Simulation summary

Ta in Im-3m, oxygen interstitial at an edge dislocation with Burgers vector b = 1/2⟨111⟩, Burgers vector b = 1/2⟨111⟩, ξ = ⟨112⟩, glide on (110), linear defect density of 1 per 8.0 Å by r2SCAN on PBEsol geometries (remark: this method missed its lab check; may be wrong, to judge by measurements) -> binding energy to the dislocation (positive if they attract) 0.21 eV
gaseous ZnEt(SH), name: ethyl(sulfanyl)zinc by ωB97M-V//ωB97X-D3(BJ) -> Zn 4s share of the extra electron's orbital in the relaxed anion 42 %, C 2p share of the extra electron's orbital in the relaxed anion 10 %, S 3p share of the extra electron's orbital in the relaxed anion 9 %, C 2s share of the extra electron's orbital in the relaxed anion 4 %, share of the extra electron's orbital in the relaxed anion that lies outside the free atoms' occupied shells 32 %, root-mean-square radius of the extra electron's orbital in the relaxed anion 2.4 Å
RuAl(110) + 1.0 S/nm² (adsorbed on the bare surface), lateral cell area of 1.00 nm² by r2SCAN+rVV10 (remark: r2SCAN+rVV10's magnetism here may be an artefact; this method missed its lab check on level shifts) -> work function 4.94 eV, change in work function from the unmodified surface 0.11 eV
amorphous SiBCN with 8% H (modelled as Si28B24N54C8H10), reaction B-N + H2 → B-H + H-N of one molecule with one B-N bond, at one 1.4 Å bond picked as typical, with the attacked B bonded to 2 N and 1 C, and the leaving N to 1 H, 1 B and 1 Si at angles of 120° and 123° to the bond by r2SCAN on r2SCAN+rVV10 geometries (remark: barely checked against measurements; the glass is a bond-switching model; this glass's gap and easiest reactions may be those of defects; probably about 0.2 eV too low, to judge by coupled cluster on molecules; the attacked bond doesn't fully break) -> transition-state energy (relative to the free gas and the empty glass) 2.04 eV, activation barrier (from the molecule's lowest state beside the bond) 2.08 eV
hydrogen interstitial defect in a-In-Zn-O, In/Zn = 2/1, sample #5 (168 atoms), Fermi level at the CBM, relative to ½H₂ by HISS (remark: a learned potential made the glass; not checked against measurements; the trap may ionise in a larger cell; includes a lasting rearrangement of the glass) -> formation energy at the most stable site (charge -1, as a hydroxyl beside two trapped electrons) 0.34 eV
Mo((CH3)3CNH)N adsorbed on Mo/N-terminated β-Mo2N(001) by RPBE//rev-vdW-DF2 (remark: the same calculation in rev-vdW-DF2 missed its lab check) -> formation energy (against Mo(s), CH4(g), NH3(g) and H2(g)) 4.17 eV
a free-standing (10-10) film of 6 cation layers cut from wurtzite (P63mc) AlN, in-plane lattice relaxed, with areas as cut, bare by r2SCAN+rVV10 (remark: not checked against measurements) -> mean bond length in cation layer 1 (counted from the surface, mean of both faces) 1.845 Å, mean bond length in cation layer 2 (counted from the surface, mean of both faces) 1.893 Å, mean bond length in cation layer 3 (counted from the surface, mean of both faces) 1.892 Å
YCu4In in F-43m, r2SCAN structure by LAK + Boltzmann transport with a constant relaxation time (remark: the same calculation in r2SCAN missed its lab check on Hall coefficients for a constant mean free path; its Fermi surface is small, so slight doping could change this greatly) -> ordinary weak-field Hall coefficient at 295 K (negative if electron-like) -659 ×10⁻¹⁰ m³/C
CH₃CH₂OH(a) → CH₂CH₂OH(a) + H(a) on the Ni(111) facet by harmonic transition-state theory on optB88-vdW//rev-vdW-DF2 (remark: the same calculation in rev-vdW-DF2 missed its lab check on barriers) -> log10 of the forward rate constant in s⁻¹ (200 °C) 4.1, log10 of the forward rate constant in s⁻¹ (300 °C) 5.4, log10 of the forward rate constant in s⁻¹ (400 °C) 6.4, log10 of the backward rate constant in s⁻¹ (300 °C, per site at unit coverages) 7.3, log10 of the reaction probability per collision from the gas (300 °C) -4.8
amorphous GaZnO_x (Ga/Zn = 2/1), Ga atom (bonded to 4 O; 2.96 Å from the defect) at an O vacancy holding one H (charge +1; as H on metal; the missing O was bonded to 3 Ga; nearest metals Ga at 1.9 Å, Ga at 2.4 Å, Ga at 2.6 Å, Ga at 3.0 Å and Zn at 3.3 Å) by LAK on r2SCAN geometries (remark: such values missed their lab check; a learned potential made the glass; includes a lasting rearrangement of the glass) -> quadrupole coupling C_Q of ⁷¹Ga 19.8 MHz
180° DW on (010) in o-HfO₂ (Pca21), under a biaxial strain of -3% in the two directions perpendicular to the polar axis, with the tetragonal pattern kept and the polar layers in register by HSE06 on r2SCAN+rVV10 geometries (remark: not checked against measurements) -> wall energy 490.4 mJ/m², barrier for the whole wall to move one step (with oxygen staying in its cation tetrahedron) 23.5 mJ/m²
amorphous In-Ga-Zn oxide (In:Ga:Zn = 2:1:1), O atom (bonded to 2 In and 2 Zn; 3.32 Å from the defect) at interstitial H (charge -1; as a hydroxyl; nearest metals Ga at 2.3 Å, Zn at 2.5 Å, In at 2.7 Å, In at 2.8 Å and Zn at 2.8 Å) by DFT-r2SCAN (remark: not checked against measurements; a learned potential made the glass; it may ionize in a larger cell; metals trap two of the electrons, and in HSE06 such forms are almost never as stable as charge +1; includes a lasting rearrangement of the glass; without the cell's charged background, about 0.2 eV higher per unit of positive charge; with the core hole its sign may differ) -> initial-state O 1s binding-energy shift (relative to its element's mean in the defect-free film) 0.21 eV, initial-state O 1s binding-energy shift (relative to the same atom without the defect) 0.13 eV
Cr + Sr system (two neutral atoms in free space), lowest state found, classical two-body scattering using the repulsive portion of V(R), COM collision energy by scalar-relativistic r2SCAN (remark: not checked against measurements) -> momentum-transfer cross section (at 100 eV) 3.91 Å², momentum-transfer cross section (at 300 eV) 2.42 Å², momentum-transfer cross section (at 1000 eV) 1.31 Å², momentum-transfer cross section (at 3000 eV) 0.651 Å²
β-Si3N4 in P63/m, O on N's site next to P on Si's site, charge +1, spin 1/2, on the N site with 3 Si at a mean 1.73 Å, about Cs symmetry, nucleus: N with 1 P at 1.66 Å and 2 Si at 1.78 to 1.79 Å, 1.66 Å from the atom with the most spin, mean of 2 alike by DFT-HSE06 (remark: this charge is never the stable one) -> isotropic ¹⁴N hyperfine coupling a 17.1 MHz, axial ¹⁴N hyperfine coupling b (A∥ = a + 2b) 5.53 MHz, quadrupole coupling eQVzz/h of ¹⁴N -2.73 MHz, field-gradient asymmetry η 0.84, net spin on the atom (in its Voronoi cell) 0.098 electrons, net s spin on the atom (in its PAW sphere) 0.007 electrons
(-301) twin interface in beta-Ga₂O₃ by DFT-r2SCAN (remark: not checked against measurements) -> work of separation to the crystal's plain, relaxed faces 1.40 J/m², work of cleaving the perfect crystal on the boundary's planes 2.47 J/m²
amorphous phase of In-Ga-Zn-O with 1:3:2 cation stoichiometry, Zn atom (bonded to 4 O; 3.54 Å from the defect) at an O vacancy (charge 0; the missing O was bonded to 1 In, 1 Ga and 2 Zn; nearest metals Ga at 1.5 Å, Zn at 1.5 Å, Zn at 2.3 Å, In at 2.7 Å and Ga at 3.4 Å) by DFT-r2SCAN (remark: not checked against measurements; a learned potential made the glass; with the core hole its sign may differ) -> initial-state Zn 1s binding-energy shift (relative to its element's mean in the defect-free film) -0.06 eV, initial-state Zn 1s binding-energy shift (relative to the same atom without the defect) -0.06 eV